Simulation summary

gas-phase reaction Al(OEt)3 + NH3 → Al(NH2)(OEt)2 + EtOH / PBE0-D3(BJ) / transition-state imaginary wavenumber (magnitude) 971 1/cm / r‡(N···H), breaking 1.404 Å / r‡(Al···O), breaking 1.874 Å / O···H separation in the TS structure for the nascent bond 1.150 Å / Al···N separation in the TS structure for the nascent bond 1.893 Å
In-Ga-Zn oxide (amorphous, 2:1:2 metal atomic ratio), O atom (bonded to 1 In, 1 Ga and 2 Zn; 3.89 Å from the defect) at an O vacancy (charge 0; the missing O was bonded to 2 Ga and 1 Zn; nearest metals Ga at 1.4 Å, Ga at 1.7 Å, Zn at 2.0 Å, Zn at 3.0 Å and In at 3.2 Å) / HSE06 on r2SCAN geometries (remark: such values missed their lab check; a learned potential made the glass) / ¹⁷O NMR quadrupolar coupling parameter C_Q 3.67 MHz
tBuNHNH2 adsorbed on bare Cu(111), molecular adsorbate, areal density 1.14 nm⁻² / vdW-DF2 (remark: the same calculation in r2SCAN+rVV10 missed its lab check) / E_ads (negative for stable adsorption) -0.74 eV
underdense amorphous InGaZnO4 of density 5.53 g/cm³, O atom (bonded to 3 In and 1 Ga; 3.36 Å from the defect) at an O vacancy holding one H (charge +1; as H on metal; the missing O was bonded to 3 In and 1 Ga; nearest metals Ga at 1.9 Å, In at 2.5 Å, In at 2.5 Å, In at 2.6 Å and Ga at 3.3 Å) / r²SCAN (remark: such values missed their lab check; a learned potential made the glass) / ¹⁷O NMR quadrupolar coupling parameter C_Q -2.09 MHz / electric-field-gradient (EFG) asymmetry η 0.35
gaseous Fe(CO)3⁺, quartet, cation of: tricarbonyliron / ωB97X-D3(BJ) / zero-point energy EZP 0.609 eV / harmonic wavenumber of the lowest-frequency vibration 61 1/cm / highest vibrational frequency in the harmonic approximation 2314 1/cm
amorphous HfO2 with 6.7 OH per 100 Å² of surface, reaction [C5H7O2]* + Hf(OtBu)4 → OtBu* + [C5H7O2]Hf(OtBu)3* (Hf(OtBu)4 = tetrakis(tert-butoxo)hafnium) at a full inhibitor layer of acetylacetone (enol) (bound by Hacac + OH* → C5H7O2* + H2O; 3.3 per nm²), less one molecule per cell,, in-plane cell area 1.19 nm² / HSE06-D3(BJ)//r2SCAN+rVV10 (remark: not checked against measurements; an unconfirmed saddle; crowded by its periodic images; one patch of a glass that a learned potential made) / barrier height measured from the adsorbed state 1.93 eV
the gas-phase reaction Sn(SMe)4 → Sn(SMe)3 + SMe / PBE0-D3(BJ) / d(Sn-S) to the leaving ligand in the reactant 2.393 Å / total Wiberg-Mayer bond index to the leaving ligand 0.88 / relaxed force constant of the cleaved bond, before cleavage 190 N/m / Bader charge of the leaving ligand in the reactant -0.40 e / unrelaxed electronic dissociation energy 286 kJ/mol
interstitial O in a non-crystalline In-Ga-Zn mixed oxide (In:Ga:Zn = 2:1:3 by moles of metal), at a site where it rests at charge 0 as a peroxide ion, with O bonded to Zn at 2.14 Å, In at 2.27 Å, In at 2.34 Å, and O bonded to Zn at 2.06 Å, Zn at 2.07 Å, Ga at 2.23 Å / r²SCAN (remark: a learned potential made the glass; not checked against measurements, and a related check on crystals missed; a single hole may be bound too weakly; one site in one model) / (-/0) thermodynamic transition level below the conduction band edge -0.31 eV / (-/0) thermodynamic transition level above the valence band edge 1.43 eV
CH3Br adsorbed on Si-terminated TaSi2(10-12) / rev-vdW-DF2 / d_min(Br–Ta), adsorbate Br to surface Ta 2.88 Å / d_C–H of the adsorbed species 1.09 Å / d_C–Br of the adsorbed species 1.99 Å
gaseous Ir(CO)(CNMe)⁺, singlet, cation of: carbonyl(methyl isocyanide)iridium / PBE0-D3(BJ)//ωB97X-D3(BJ) (remark: a ground state's spin is unsure; the ion may have a lower form) / ΔE_elec(triplet − singlet) 0.22 eV
InAs (F-43m) with a substitutional zinc concentration of 1.1×10²¹ cm⁻³ (6.25% of the indium sublattice), non-SOC calculation, ordered array of charge-neutral dopants, undoped r2SCAN+rVV10 cell parameters / TASK on r2SCAN geometries (remark: the same calculation in HSE06 missed its lab check) / calculated ΔEg on doping (host-like band edges) 0.007 eV
clean platinum (111) surface, reaction Mo(NMe2)4 → C8H23MoN4* + H* (by C-H scission; Mo(NMe2)4 = tetrakis(dimethylamido)molybdenum), lateral cell area 1.07 nm², under 10 Pa of gas / transition-state theory on rev-vdW-DF2//r2SCAN+rVV10 (remark: this method missed its lab check on sticking probabilities; its electronic state is in doubt; with estimated vibrations) / log10 of the reactive sticking coefficient at 250 °C 0.0
In-Ga-Zn oxide (amorphous, 1:3:6 metal atomic ratio), Ga atom (bonded to 4 O; 3.18 Å from the defect) at interstitial H (charge -1; as a hydroxyl; nearest metals Zn at 2.5 Å, Zn at 2.5 Å, Zn at 2.6 Å, Zn at 2.8 Å and Zn at 3.0 Å) / HSE06 on r2SCAN geometries (remark: such values missed their lab check; a learned potential made the glass; it may ionize in a larger cell; metals trap two of the electrons, and in HSE06 such forms are almost never as stable as charge +1) / ⁷¹Ga quadrupolar coupling constant C_Q 13.1 MHz
amorphous HfO2 film with TaN(001) top and bottom electrodes and 4.8 × 10¹⁴ cm⁻² of extra oxygen, O atom (bonded to 2 Ta at 2.01 to 2.09 Å and 1 Hf at 2.14 Å; 1.7 Å into the amorphous HfO2 from the electrode's outer plane) in a stack / r2SCAN ΔSCF (remark: atoms' shifts narrowly missed their lab check; one small model of the interface; the stack has a lower, rebuilt form; the oxide's binding energies are probably too high) / O 1s BE (vs. EF, calibrated to one measured line) 530.65 eV
gas-phase reaction Sn(tBu)(NMe2)3 → Sn(tBu)(NMe2)2 + NMe2 / PBE0-D3(BJ) / d(Sn-N) to the leaving ligand in the reactant 2.035 Å / total Wiberg-Mayer bond index to the leaving ligand 0.77 / relaxed force constant of the cleaved bond, before cleavage 243 N/m / Bader charge of the leaving ligand in the reactant -0.56 e / unrelaxed electronic dissociation energy 253 kJ/mol
interfacial Ni in the Ru(0001)/Ti-TiN(111) coincidence interface (Ti-terminated TiN), solute occupying an Ru site 1.2 Å from the interface plane, one per 1.01 nm², surface cells matched 16:13, rotated by 13.9°, TiN strained 0.3% and 0.3% / r²SCAN (remark: not checked against measurements; an idealized interface, with no sites tried inside the TiN) / E_seg relative to a substitutional site in bulk Ru (negative if bound) -0.58 eV
single Ca atom on suspended single-layer 1H-WS2 with one V_S in the top face / r2SCAN+rVV10 (remark: not checked against measurements; assumes that the spin changes freely) / Ea for penetration of the sheet from above, from the landing site 8.76 eV / through-layer migration barrier for an atom landing on the lower face, relative to its landing site 7.33 eV
NbP (I41md, #109), isolated 0.66 nm thick (112) slab, thickness: 6 atomic layers, surfaces: nonequivalent, top termination: Nb / r²SCAN (remark: magnetic here, unlike the bulk, perhaps spuriously; functionals differ widely on its moments) / largest atomic moment, m_max 0.83 μB / lowest site magnetic moment (largest moment taken as positive) -0.03 μB / Σμ_i over all atoms in the 12-atom cell 2.82 μB
α-quartz SiO2 (P3221), C on Si's site next to interstitial H, charge -1, C1 symmetry, atom: the defect's H, with 1 C as neighbours / r²SCAN / Einstein wavenumber ν̃_E in the stiffest direction with the remaining atoms held fixed 2872 1/cm / Einstein wavenumber along the intermediate principal axis (all other atoms fixed) 1429 1/cm / Einstein wavenumber along the softest principal axis (all other atoms fixed) 1376 1/cm
the gas-phase dissociative ionization e⁻ + SnBr2I → SnBrI + Br⁺ + 2 e⁻ / PBE0-D3(BJ)//ωB97X-D3(BJ) (remark: not checked against measurements) / 0 K thermochemical threshold energy 13.37 eV
As in place of one Si atom 5.4 Å below the Si-terminated C49-TiSi2(021) surface, axes a < c < b / rev-vdW-DF2 (remark: this method missed its lab check on pure metals; the real surface would probably be partly covered by its own adatoms) / substitutional impurity formation energy (μ_As set by gaseous AsH3 minus 3/2 H2, μ_Si by bulk solid Si) -0.57 eV
reaction Cu(CH3N(CH3)CH2CH(CH2)O)(dmap)* → Cu(dmap)* + CH3N(CH3)CH2CH(CH2)O* on Al-terminated θ-CuAl2(001), dmap: 1-dimethylamino-2-propoxide / harmonic transition-state theory on RPBE//rev-vdW-DF2 (remark: a bond is so stretched that an adsorbate may be little more than its pieces; the barrier may be too low, as DFT didn't follow the whole path) / log10(k1/s⁻¹), forward step, T = 200 °C 13.0 / log10(k1/s⁻¹), forward step, T = 300 °C 13.1 / log10(k1/s⁻¹), forward step, T = 400 °C 13.1
bare Ru(0001), ordered monolayer of the sulfonic acid C8H18O3S (R-SO3H → RSO3* + ½ H2, R = octyl), 4.54 molecules per nm², 2 per cell / r2SCAN+rVV10 on rev-vdW-DF2 geometries (remark: not checked against measurements) / reaction energy per molecule relative to the uncoated surface and gas-phase molecules (negative = favorable) -2.75 eV / substrate work function before coating 5.16 eV
dissociative electron capture by gaseous RhH(CO)3 to give Rh(CO)3⁻ and atomic hydrogen / PBE0-D3(BJ)//ωB97X-D3(BJ) (remark: not checked against measurements) / 0 K thermochemical threshold energy 0.60 eV
gaseous NiS, name: nickel monosulfide / B2GP-PLYP-D3(BJ)//ωB97X-D3(BJ) (remark: not checked against measurements) / IP_vert 8.51 eV / AIE 8.50 eV
cubic In2O3, Zr_In–v_In complex, charge -2, on the In site with 6 O at 2.18 Å and the In site with 6 O at 2.13 to 2.23 Å, atom: O with 1 Zr at 2.06 Å and 2 In at 2.07 to 2.11 Å, 2.1 Å from the defect / PBEsol ΔSCF on r2SCAN geometries (remark: such values missed their lab check) / O 1s XPS chemical shift relative to the defect-free host -1.01 eV
Pb2ZrTiO6 (R3m), Ru on Pb's site, on the 3a site with 9 O neighbours at a mean 2.77 Å / DD-RSH-CAM (remark: this charge state isn't settled) / r_min(Ru–O), charge state q = 0 2.02 Å / Ru off-site displacement, q = 0 1.35 Å / r_min(Ru–O), charge state q = -1 2.05 Å / Ru off-site displacement, q = -1 1.52 Å / r_min(Ru–O), charge state q = -2 2.11 Å / Ru off-site displacement, q = -2 2.07 Å
CF3 on W(110) / rev-vdW-DF2 (remark: some starts fell apart, so it may be short-lived) / d_min(F–W), adsorbate F to surface W 2.39 Å / d_min(C–W), adsorbate C to surface W 2.22 Å / longest F-C bond length in the adsorbate 1.46 Å
decomposition of CH4* into CH3* and H* over Ni/Si-terminated NiSi(010) (lattice constants ordered b < a < c) / rev-vdW-DF2 / d(C–H) at the transition state for the bond being cleaved 1.77 Å / transition-state imaginary-mode wavenumber with immobile slab atoms, sign dropped 526 1/cm / net QTAIM charge on the adsorbate in the transition state -0.21 e / zero-point vibrational energy correction to the forward reaction barrier -0.11 eV
bond scission of adsorbed CH2CHOH that gives CH2COH* and H* on nickel (111) / r2SCAN+rVV10//rev-vdW-DF2 (remark: not checked against measurements) / reaction energy for separately adsorbed reactants and products -0.10 eV
gas-phase dissociative electron attachment e⁻ + SiCl2(PMe3) → SiCl2⁻ + PMe3 / CCSD(T)//ωB97X-D3(BJ) (remark: not checked against measurements) / 0 K thermochemical threshold energy -0.11 eV
AlN with 16.7% cation-site La doping in the layered-hexagonal (h-BN-type) phase, layers held planar, fully relaxed Al40La8N48 supercell, one special quasi-random structure / r²SCAN (remark: not checked against measurements) / lattice parameter a 3.448 Å / c-axis lattice parameter 4.518 Å